DFT results

With GGA-PBE, we obtain for Ta3Al3C5 in P63/mmc (on the lattice of Zr3Al3C5) an electronic DOS in a window of about ±0.4 eV centered on the Fermi energy of 0.298 states/eV per atom.
With RPBE, we obtain for trigonal Ga3Al3P5As in P3m1 a direction-averaged hole mass m_h (harmonic mean) of 0.323 m_e.
Calculations on cubic Rb2BiNbO6 in Fm-3m with LDA (remark: doubtful: it includes the strain energy of another functional's geometry) yield a ΔH_f of -2.09 eV/atom.
Calculations on trigonal MnFe2NiGe2 in P3m1 with r2SCAN+rVV10 yield a total magnetic moment per atom of 1.25 μ_B/atom.
Calculations on cubic NiMo2 in Fm-3m with GGA-PBE yield an atomic volume of 15.8 Å³/atom.
With r²SCAN, we obtain for trigonal Cd3Mg3S5Se in P3m1 a conduction-band effective mass of 0.22 m_e.
With PBE+U, we obtain for tetragonal LiNiNbO4 in P4_322 a total magnetic moment per atom of 0.29 μ_B/atom.
With BLYP, we obtain for monoclinic WMoP3N in Cm an atomic volume of 14.3 Å³/atom.
Calculations on orthorhombic TaTi3Si4 in Pmmm (under biaxial strain of +4.5% in the (001) plane, other dimensions fixed) with r²SCAN yield an electronic DOS in a window of about ±0.2 eV centered on the Fermi energy of 0.588 states/eV per atom, a strain energy of 47.72 meV atom⁻¹ and a mean in-plane stress σ_∥ (positive = tensile) of 10.73 GPa.
With PET-OMat-S (machine-learned potential), we obtain for rhombohedral Pb3Si3N8 in R3 (remark: without LO-TO splitting) a highest optical phonon frequency at Γ of 902 cm^-1.
With MACE-MPA-0 (machine-learned potential), we obtain for cubic NaSn3 in Pm-3m an atomic volume of 26.6 Å³/atom.
With GGA-PBEsol, we obtain for hexagonal W2CGe in P6_3/mmc (remark: without LO-TO splitting) a highest optical phonon frequency at Γ of 645 cm^-1.